crystal; symmetry; theory; result
CuCoNiSn₂; No. 156; MACE-MPA-0 (machine-learned potential); "elastic constant C44 38.04 GPa; Poisson's ratio (Hill average) 0.342; longitudinal speed of sound in a polycrystal 4.339 km/s; transverse speed of sound in a polycrystal 2.125 km/s; elastic Debye temperature 281.7 K"
Ru2CoAl4; P4/mmm; MACE-MPA-0 (machine-learned potential); "elastic constant C44 86.28 GPa; Poisson's ratio (Hill average) 0.292; longitudinal speed of sound in a polycrystal 6.705 km/s; transverse speed of sound in a polycrystal 3.635 km/s; elastic Debye temperature 497.0 K"
HfMoSe₄; No. 164; r2SCAN+rVV10; "elastic constant C44 16.78 GPa; Poisson's ratio (Hill average) 0.201"
Lu₃ZnN; No. 123; SevenNet-0 (machine-learned potential); "elastic constant C44 24.50 GPa; Poisson's ratio (Hill average) 0.348; longitudinal speed of sound in a polycrystal 3.412 km/s; transverse speed of sound in a polycrystal 1.647 km/s; elastic Debye temperature 205.6 K"
Ga₂Al₂SbAs₃; No. 156; MACE-MPA-0 (machine-learned potential); "elastic constant C44 24.72 GPa; Poisson's ratio (Hill average) 0.301; Vickers hardness (empirical estimate) 4.372 GPa; longitudinal speed of sound in a polycrystal 4.770 km/s; transverse speed of sound in a polycrystal 2.545 km/s; elastic Debye temperature 289.2 K"
Zr2Hf2C3N; R-3m; SevenNet-l3i5 (machine-learned potential); "elastic constant C44 144.3 GPa; Poisson's ratio (Hill average) 0.250; longitudinal speed of sound in a polycrystal 6.577 km/s; transverse speed of sound in a polycrystal 3.796 km/s; elastic Debye temperature 537.8 K"
LaOs₂In₂B; No. 123; PET-OMat-S (machine-learned potential); "elastic constant C44 69.67 GPa; Poisson's ratio (Hill average) 0.241; longitudinal speed of sound in a polycrystal 4.685 km/s; transverse speed of sound in a polycrystal 2.736 km/s; elastic Debye temperature 338.1 K"
MoNi3Ag4; R3m; EAM (force field); "elastic constant C44 34.59 GPa; Poisson's ratio (Hill average) 0.358; longitudinal speed of sound in a polycrystal 4.252 km/s; transverse speed of sound in a polycrystal 2.000 km/s; elastic Debye temperature 270.0 K"
K2CaCl4; I4/mmm; PET-MAD-S 1.6+D3(BJ) (machine-learned potential); "elastic constant C44 7.01 GPa; Poisson's ratio (Hill average) 0.295; longitudinal speed of sound in a polycrystal 4.309 km/s; transverse speed of sound in a polycrystal 2.323 km/s; elastic Debye temperature 244.9 K"
CuInGa₄Se₈; No. 111; PET-OMAD-S (machine-learned potential); "elastic constant C44 28.11 GPa; Poisson's ratio (Hill average) 0.262; longitudinal speed of sound in a polycrystal 3.609 km/s; transverse speed of sound in a polycrystal 2.048 km/s; elastic Debye temperature 235.3 K"
LuOH; No. 216; PBEsol; "elastic constant C44 75.46 GPa; Poisson's ratio (Hill average) 0.260; longitudinal speed of sound in a polycrystal 5.166 km/s; transverse speed of sound in a polycrystal 2.941 km/s; elastic Debye temperature 434.8 K"
Pb₃CdSe₄; No. 123; PBEsol; "elastic constant C44 16.19 GPa; Poisson's ratio (Hill average) 0.281; longitudinal speed of sound in a polycrystal 3.382 km/s; transverse speed of sound in a polycrystal 1.865 km/s; elastic Debye temperature 206.1 K"
MnFe₂Al₃; No. 123; SevenNet-l3i5 (machine-learned potential); "elastic constant C44 121.4 GPa; Poisson's ratio (Hill average) 0.229; longitudinal speed of sound in a polycrystal 6.792 km/s; transverse speed of sound in a polycrystal 4.029 km/s; elastic Debye temperature 580.3 K"
Sr₂In₆Sn; No. 164; MACE-MPA-0 (machine-learned potential); "elastic constant C44 6.15 GPa; Poisson's ratio (Hill average) 0.424; longitudinal speed of sound in a polycrystal 2.421 km/s; transverse speed of sound in a polycrystal 0.877 km/s; elastic Debye temperature 95.54 K"
Sr₂SiO₄; No. 139; rigid-ion Morse (force field); "elastic constant C44 51.53 GPa; Poisson's ratio (Hill average) 0.320; longitudinal speed of sound in a polycrystal 6.345 km/s; transverse speed of sound in a polycrystal 3.267 km/s; elastic Debye temperature 469.5 K"
YPdSn2; P4/nmm; PET-OMat-S (machine-learned potential); "elastic constant C44 29.63 GPa; Poisson's ratio (Hill average) 0.282; longitudinal speed of sound in a polycrystal 3.671 km/s; transverse speed of sound in a polycrystal 2.024 km/s; elastic Debye temperature 234.9 K"